DFT results

Li6AtBr5 in C2/m
functional: r²SCAN
ΔHf: -1.62 eV per atom

Sn4I7Br in P3m1
functional: r²SCAN+rVV10
ΔHf: -0.55 eV per atom

La3Rh4Ge2 in C2/m
functional: r²SCAN
ΔHf: -0.86 eV per atom

orthorhombic ZnErRbS₃ in Cmcm, no. 63
functional: r²SCAN+rVV10
ΔHf: -1.78 eV per atom

CoNi in R-3m
functional: r²SCAN
ΔHf: 0.01 eV per atom

monoclinic PdCuTlCl₅ in C2/c, no. 15
functional: r²SCAN+U+rVV10
ΔHf: -0.77 eV per atom

monoclinic SrFeBP₂O₁₀H₂ in C2/c, no. 15
functional: r²SCAN+U
ΔHf: -2.40 eV per atom

LaScPt2Ga in I-4m2
functional: r²SCAN
ΔHf: -1.16 eV per atom

tetragonal AlGaCo₂Fe₂Zr₂ in P-4m2, no. 115
functional: r²SCAN
ΔHf: -0.29 eV per atom

monoclinic IrLa₄Te₃ in P2/c, no. 13
functional: r²SCAN+rVV10
ΔHf: -1.59 eV per atom

Rb2CdNiF6 in Fm-3m
functional: r²SCAN+U
ΔHf: -2.69 eV per atom

anti-Ruddlesden–Popper Ca₄As₂O
functional: r²SCAN
ΔHf: -1.95 eV per atom

tetragonal Ni₂FeMgC in P4/mmm, no. 123
functional: r²SCAN
ΔHf: -0.03 eV per atom

monoclinic LaLiRbBr₅ in C2/c, no. 15
functional: r²SCAN+rVV10
ΔHf: -2.02 eV per atom

spinel In₅CuS₈
functional: r²SCAN
ΔHf: -0.74 eV per atom

orthorhombic HfSc₃Sb₄ in Cmmm, no. 65
functional: r²SCAN+rVV10
ΔHf: -0.99 eV per atom

rhombohedral Mn₄MgO₈ in R-3m, no. 166
functional: r²SCAN+U
ΔHf: -2.07 eV per atom

tetragonal AuCuMg₄ in I422, no. 97
functional: r²SCAN
ΔHf: -0.29 eV per atom

Sr2RhAg2 in C2/m
functional: r²SCAN
ΔHf: -0.20 eV per atom

tetragonal CuBF₅ in P4/n, no. 85
functional: r²SCAN
ΔHf: -2.52 eV per atom

monoclinic AgPt₂Sr₂ in C2/c, no. 15
functional: r²SCAN
ΔHf: -0.73 eV per atom

orthorhombic CdBaF₄ in Cmc2₁, no. 36
functional: r²SCAN
ΔHf: -3.31 eV per atom

Ca2BrCl3 in C2/m
functional: r²SCAN+rVV10
ΔHf: -2.66 eV per atom

trigonal Nb₂SnAgS₄ in P-3m1, no. 164
functional: r²SCAN
ΔHf: -0.96 eV per atom

monoclinic RhCo₂Y₆ in C2/m, no. 12
functional: r²SCAN
ΔHf: -0.22 eV per atom

HgMnS2 in R-3m
functional: r²SCAN
ΔHf: -0.58 eV per atom

orthorhombic Pt₅PdTi₂ in Pbam, no. 55
functional: r²SCAN
ΔHf: -0.89 eV per atom

ZrAuGaAl in Pmmm
functional: r²SCAN
ΔHf: -0.58 eV per atom

Sc10Si3As3 in P-62m
functional: r²SCAN
ΔHf: -1.03 eV per atom

Fr2LuAgF6 in Fm-3m
functional: r²SCAN
ΔHf: -3.17 eV per atom

tetragonal MnTi₅ in P4/mmm, no. 123
functional: r²SCAN
ΔHf: 0.02 eV per atom

monoclinic HfPu₂K₂Se₆ in C2/m, no. 12
functional: r²SCAN+rVV10
ΔHf: -1.74 eV per atom